DFT results

TaNb2CuAl7 (Cm) | PBEsol | mean distance from the Nb site to its 12 nearest neighbours: 2.809 Å